[r2SCAN meta-GGA] In2Ca in P6_3/mmc, (10-12) slab, slab: large: adsorption energy of N by r2SCAN = -0.22 eV